DFT results

1. NbMoN (P4/nmm): BLYP density of states within about 0.2 eV of the Fermi level 0.340 states/eV per atom
2. ScIr₃ (Pm3̄m), in the VIr₃ lattice: PBEsol density of states within about 0.2 eV of the Fermi level 0.935 states/eV per atom, mean Fermi velocity 4.433 10⁵ m/s
3. Mg2LaZn2 (I4/mmm): HSE06 density of states within about 0.2 eV of the Fermi level 0.623 states/eV per atom
4. HfAu₂ (I4/mmm): optB88-vdW density of states within about 0.2 eV of the Fermi level 0.521 states/eV per atom, mean Fermi velocity 3.111 10⁵ m/s
5. SnGe (R3̄m), ε_biax = +1% in the (0001) plane: r2SCAN density of states within about 0.2 eV of the Fermi level 0.141 states/eV per atom, energy relative to the unstrained cell 1.598 meV/atom, mean in-plane stress, positive in tension 0.990 GPa
6. ZrRu₄Zn₂Ge (P4/mmm): PBEsol density of states within about 0.2 eV of the Fermi level 0.963 states/eV per atom, shear modulus (Hill average) 92.60 GPa, Young's modulus (Hill average) 242.8 GPa, elastic constant C11 348.6 GPa, elastic constant C12 119.5 GPa, elastic constant C13 172.9 GPa
7. Ni₂CoIn₃ (Cmmm), in the Ni₂AuIn₃ lattice: optB88-vdW density of states within about 0.2 eV of the Fermi level 1.060 states/eV per atom, spin polarisation near the Fermi level -40.29 %, largest spin moment on one atom 0.663 μB
8. MgZrIrMn (F-43m): HSE06 density of states within about 0.2 eV of the Fermi level 0.238 states/eV per atom, spin polarisation near the Fermi level 99.83 %, shear modulus (Hill average) 60.53 GPa, Young's modulus (Hill average) 157.6 GPa, elastic constant C11 174.5 GPa, elastic constant C12 111.1 GPa
9. Zr₂CO (R3̄m), +0.5% uniaxial deformation along [0001]: PBEsol density of states within about 0.2 eV of the Fermi level 0.297 states/eV per atom, mean Fermi velocity 6.774 10⁵ m/s, Drude plasma energy (mean over directions) 5.996 eV, Drude plasma energy (in the basal plane) 6.795 eV, Drude plasma energy (along c) 3.936 eV, resistivity times mean free path, ρλ (mean over directions) 11.37 10⁻¹⁶ Ω m²
10. Ca2HfZrP4 (P2/m): LAK density of states within about 0.2 eV of the Fermi level 0.075 states/eV per atom
11. Sn₃Se₄Te₂ (P3̄m1), +1.6% uniaxial deformation along [112̄0]: rVV10 (remark: doubtful: it relaxed to a cell whose proportions differ from the given one's by over 8%) density of states within about 0.2 eV of the Fermi level 0.399 states/eV per atom, energy relative to the unstrained cell 1.013 meV/atom, uniaxial stress, positive in tension 0.647 GPa
12. Ti₄MoAl (P4/mmm), in the V₄MoAl lattice: HISS density of states within about 0.2 eV of the Fermi level 0.768 states/eV per atom
13. Nb₂Co (I4/mcm): AM05 density of states within about 0.2 eV of the Fermi level 0.900 states/eV per atom
14. La₂TiNbGe₂ (P4̄m2), ε_biax = +1% in the (001) plane: r2SCAN density of states within about 0.2 eV of the Fermi level 0.874 states/eV per atom, energy relative to the unstrained cell 2.266 meV/atom, mean in-plane stress, positive in tension 1.375 GPa
15. InGa2AsSb2 (P3m1), -4.5% biaxial strain in the (10-10) plane: rSCAN density of states within about 0.2 eV of the Fermi level 0.051 states/eV per atom
16. CaYCu₄ (F4̄3m): PBEsol density of states within about 0.2 eV of the Fermi level 0.608 states/eV per atom, shear modulus (Hill average) 35.76 GPa, Young's modulus (Hill average) 94.36 GPa, elastic constant C11 128.4 GPa, elastic constant C12 66.31 GPa, elastic constant C44 39.31 GPa
17. LaCu2Ge2 (I4/mmm): PBEsol density of states within about 0.2 eV of the Fermi level 0.284 states/eV per atom
18. NiCo₂Si₂ (P3m1), in the NiCo₂Ge₂ lattice: PBEsol density of states within about 0.2 eV of the Fermi level 0.852 states/eV per atom, Drude plasma energy (mean over directions) 3.993 eV, Drude plasma energy (in the basal plane) 4.369 eV, Drude plasma energy (along c) 3.106 eV, resistivity times mean free path, ρλ (mean over directions) 10.69 10⁻¹⁶ Ω m², resistivity times mean free path, ρλ (in the basal plane) 8.882 10⁻¹⁶ Ω m²
19. ZrPt₂S₅Se (P3m1): LDA density of states within about 0.2 eV of the Fermi level 0.146 states/eV per atom
20. Ti₂Ru₃Al (P4/mmm): LDA density of states within about 0.2 eV of the Fermi level 0.443 states/eV per atom
21. Ta3Ir5 (Amm2): MS-PBEl density of states within about 0.2 eV of the Fermi level 0.522 states/eV per atom
22. Sc6SiGeC2 (Fm-3m), -0.8% biaxial strain in the (001) plane: v2-sregTM density of states within about 0.2 eV of the Fermi level 0.462 states/eV per atom
23. Hf₄O (Pm3̄m): sX-LDA density of states within about 0.2 eV of the Fermi level 0.624 states/eV per atom
24. SrMgCu₂Ge₂ (P3̄m1): PBEsol density of states within about 0.2 eV of the Fermi level 0.402 states/eV per atom, shear modulus (Hill average) 45.63 GPa, Young's modulus (Hill average) 112.7 GPa, elastic constant C11 164.9 GPa, elastic constant C12 45.75 GPa, elastic constant C13 35.08 GPa
25. HfIr₂Ga (I4/mmm): HSE06 density of states within about 0.2 eV of the Fermi level 0.173 states/eV per atom, mean Fermi velocity 10.85 10⁵ m/s
26. Cd₅Se₄Te (I4/mmm): r²SCAN+SOC density of states within about 0.2 eV of the Fermi level 0.129 states/eV per atom
27. Ti₂GaAl (Fm3̄m): WC density of states within about 0.2 eV of the Fermi level 1.296 states/eV per atom, mean Fermi velocity 2.487 10⁵ m/s
28. Hf₆PtAl₂ (P6̄2m), at 4 GPa: r2SCAN density of states within about 0.2 eV of the Fermi level 0.720 states/eV per atom
29. Zr₂S₃Te (P3m1): r²SCAN+rVV10 density of states within about 0.2 eV of the Fermi level 0.220 states/eV per atom, shear modulus (Hill average) 18.50 GPa, Young's modulus (Hill average) 46.67 GPa, elastic constant C11 111.5 GPa, elastic constant C12 25.18 GPa, elastic constant C13 10.71 GPa
30. Zr₂Ti₂PbAs (I4mm), in the Zr₂Ti₂PbSb lattice: HSE06 density of states within about 0.2 eV of the Fermi level 0.598 states/eV per atom
31. Zr₂SiAsTe₂ (P4̄m2), (001) plane strained biaxially by +2.25%, remaining dimensions unchanged: rVV10 density of states within about 0.2 eV of the Fermi level 0.261 states/eV per atom, energy relative to the unstrained cell 13.02 meV/atom, mean in-plane stress, positive in tension 3.688 GPa
32. Zr₃Mo (P4/nmm): r²SCAN+SOC (remark: doubtful) density of states within about 0.2 eV of the Fermi level 1.425 states/eV per atom